Ni₆Pd₂Fe in C2/m | PBEsol | density of states N(E) averaged over approximately E_F ± 0.2 eV: 1.125 states/eV per atom | spin polarization ratio near the Fermi energy: -70.14 % | maximum local spin moment: 2.938 μ_B
V3Ru4Zn in R-3m | PET-OMat-S (machine-learned potential) | elastic tensor component C44: 89.33 GPa | Poisson's ratio from the Hill-averaged bulk and shear moduli: 0.310 | polycrystalline P-wave velocity: 6.112 km/s | transverse acoustic velocity v_T in polycrystalline form: 3.209 km/s | Debye temperature from elastic constants: 448.0 K